Computed values

1. a-SiO2 with an OH site density of 4.1 sites/nm², methoxo(methyl)bis(methylcyclopentadienyl)hafnium adsorbed, 1.45 nm² cell, gas at 10 Pa: transition-state theory on HSE06-D3(BJ)//r2SCAN+rVV10 (remark: not checked against measurements; one patch of a glass that a learned potential made; the reference surface relaxed to a lower form; the slab has a lower form) lg θeq for molecular adsorption at 250 °C, with no reactions considered -0.5
2. clean (110) surface of tungsten, HfI4 adsorbed on a full inhibitor layer of pyridine (bound by pyridine → C5H4N* + ½ H2; 4.7 per nm²), 1.48 nm² cell, gas at 10 Pa: transition-state theory on rev-vdW-DF2//r2SCAN+rVV10 (remark: not checked against measurements; with estimated vibrations) lg θeq for molecular adsorption at 250 °C, with no reactions considered -10.8
3. clean (0001) surface of ruthenium, RuO4 adsorbed on a full inhibitor layer of 2,2,6,6-tetramethyl-3,5-heptanedione (enol) (bound by Hthd → C11H19O2* + ½ H2; 1.9 per nm²), less one molecule per cell,, 1.57 nm² cell, gas at 10 Pa: transition-state theory on r2SCAN+rVV10 (remark: not checked against measurements; the adsorbed precursor has a lower state, perhaps behind a barrier; with estimated vibrations) lg θeq for molecular adsorption at 250 °C, with no reactions considered 0.0
4. a-HfO2 with an OH site density of 6.7 sites/nm², tetrakis(tert-butoxo)hafnium adsorbed on a full inhibitor layer of bis(dimethylamino)dimethylsilane (bound by SiMe2(NMe2)2 + H* → SiC4H12N* + C2H7N; 1.7 per nm²), less one molecule per cell,, 1.19 nm² cell, gas at 10 Pa: transition-state theory on rev-vdW-DF2//r2SCAN+rVV10 (remark: not checked against measurements; crowded by its periodic images; one patch of a glass that a learned potential made; with estimated vibrations) lg θeq for molecular adsorption at 250 °C, with no reactions considered -6.7
5. clean TiN(100), dichlorobis(cyclopentadienyl)hafnium adsorbed, 1.16 nm² cell, gas at 10 Pa: transition-state theory on rev-vdW-DF2//r2SCAN+rVV10 (remark: not checked against measurements) lg θeq for molecular adsorption at 250 °C, with no reactions considered -4.1
6. AlN(0001) with three NH2 and one NH3 per four surface Al atoms, dicarbonyl(methylcyclopentadienyl)(nitrosyl)molybdenum adsorbed, 1.00 nm² cell, gas at 10 Pa: transition-state theory on rev-vdW-DF2//r2SCAN+rVV10 (remark: not checked against measurements; the polar slab has an unscreened field) lg θeq for molecular adsorption at 250 °C, with no reactions considered -8.9
7. amorphous Al2O3 with 7.2 OH per nm², MoCl5 adsorbed on a full inhibitor layer of acetic acid (bound by AcOH + OH* → C2H3O2* + H2O; 5.4 per nm²), 1.11 nm² cell, gas at 10 Pa: transition-state theory on rev-vdW-DF2//r2SCAN+rVV10 (remark: not checked against measurements; one patch of a glass that a learned potential made; the reference layer relaxed to a lower form; the slab has a lower form; with estimated vibrations) lg θeq for molecular adsorption at 400 °C, with no reactions considered -9.0
8. β-Si3N4(0001) surface terminated with 6.0 OH nm⁻² and 6.0 NH nm⁻², bis(acetylacetonato)dicarbonylruthenium adsorbed, 1.50 nm² cell, gas at 10 Pa: transition-state theory on ωB97M-V//r2SCAN+rVV10 (remark: not checked against measurements; the slab has a lower form) lg θeq for molecular adsorption at 250 °C, with no reactions considered -7.1
9. hydroxylated m-ZrO2(-111) with 4.5 × 10¹⁴ bridging OH/cm², HfCl4 adsorbed on a full inhibitor layer of ethanol (bound by EtOH + OH* → C2H5O* + H2O; 4.5 per nm²), less one molecule per cell,, 1.33 nm² cell, gas at 10 Pa: transition-state theory on ωB97M-V//r2SCAN+rVV10 (remark: not checked against measurements; with estimated vibrations) lg θeq for molecular adsorption at 250 °C, with no reactions considered 0.0
10. native copper oxide modeled as Cu2O(100) with 5.6 bridging OH nm⁻², MoCl5 adsorbed on a full inhibitor layer of (dimethylamino)trimethylsilane (bound by SiMe3(NMe2) + H* → SiC3H9* + C2H7N; 2.8 per nm²), 1.43 nm² cell, gas at 10 Pa: transition-state theory on r2SCAN+rVV10 (remark: not checked against measurements; its electronic state is in doubt; the adsorbed precursor is ionized, so this holds only at about one per cell; with estimated vibrations) lg θeq for molecular adsorption at 400 °C, with no reactions considered -5.8
11. clean (111) surface of copper, butylamine adsorbed, 0.88 nm² cell, gas at 10 Pa: transition-state theory on optB88-vdW//r2SCAN+rVV10 (remark: not checked against measurements) lg θeq for molecular adsorption at 250 °C, with no reactions considered -3.4
12. amorphous TiO2 with 4.1 OH per nm², (2,4-dimethylpentadienyl)(ethylcyclopentadienyl)ruthenium adsorbed, 1.46 nm² cell, gas at 10 Pa: transition-state theory on optB88-vdW//r2SCAN+rVV10 (remark: not checked against measurements; one patch of a glass that a learned potential made) lg θeq for molecular adsorption at 250 °C, with no reactions considered 0.0
13. amorphous WO3 surface bearing 4.1 OH groups per square nanometer, a model of the native oxide on W metal, MoO2Cl2 adsorbed on a full inhibitor layer of ethanol (bound by EtOH + OH* → C2H5O* + H2O; 3.4 per nm²), 1.46 nm² cell, gas at 10 Pa: transition-state theory on ωB97M-V//r2SCAN+rVV10 (remark: not checked against measurements; one patch of a glass that a learned potential made; with estimated vibrations) lg θeq for molecular adsorption at 400 °C, with no reactions considered -7.2
14. clean (0001) surface of cobalt, bis(ethylcyclopentadienyl)ruthenium adsorbed on a full inhibitor layer of acetylacetone (enol) (bound by Hacac → C5H7O2* + ½ H2; 2.7 per nm²), 1.47 nm² cell, gas at 10 Pa: transition-state theory on r2SCAN+rVV10 (remark: not checked against measurements; with estimated vibrations) lg θeq for molecular adsorption at 250 °C, with no reactions considered -7.7
15. a-Ta2O5 with an OH site density of 4.7 sites/nm², HfCl4 adsorbed on a full inhibitor layer of (dimethylamino)trimethylsilane (bound by SiMe3(NMe2) + H* → SiC3H9* + C2H7N; 3.9 per nm²), 1.27 nm² cell, gas at 10 Pa: transition-state theory on optB88-vdW//r2SCAN+rVV10 (remark: not checked against measurements; one patch of a glass that a learned potential made; the slab has a lower form; with estimated vibrations) lg θeq for molecular adsorption at 250 °C, with no reactions considered -7.7
16. clean (110) surface of molybdenum, MoO2Cl2 adsorbed on a full inhibitor layer of butylphosphonic acid (bound by BuPO3H2 → PC4H10O3* + ½ H2; 5.9 per nm²), less one molecule per cell,, 1.54 nm² cell, gas at 10 Pa: transition-state theory on r2SCAN+rVV10 (remark: not checked against measurements; the adsorbed precursor has a lower state, perhaps behind a barrier; the adsorbed precursor is ionized, so this holds only at about one per cell; the reference layer relaxed to a lower form; with estimated vibrations) lg θeq for molecular adsorption at 400 °C, with no reactions considered -4.6
17. Si(100)-(2×1) with H-Si-Si-H surface dimers (one H per dimer atom), (2,4-dimethylpentadienyl)(ethylcyclopentadienyl)ruthenium adsorbed, 1.18 nm² cell, gas at 10 Pa: transition-state theory on rev-vdW-DF2//r2SCAN+rVV10 (remark: not checked against measurements; crowded by its periodic images) lg θeq for molecular adsorption at 250 °C, with no reactions considered -8.6